Formula	System	Functional	Remark	Bond length V-O [Å]	Bond length V-Cl [Å]	Shortest bond length V-O (to the surface) [Å]	Longest bond length V-O (to the surface) [Å]	Height above the adsorbate-free surface's top heavy atom [Å]
amorphous SiO2 with 4.1 OH per nm²	V atom (in ClOV; bonded to O and Cl, and to 2 O of the surface) of the adsorbed product of the step O-H* + O-VOCl2* → (O)2VOCl* + HCl (earlier: VOCl3 binds at O-H and loses Cl as HCl), coverage 0.69 per nm²	r2SCAN+rVV10	one small patch, and a learned potential made the glass; the surface is metastable, as it has a lower form; the product may have lower forms	1.57	2.14	1.75	1.78	0.5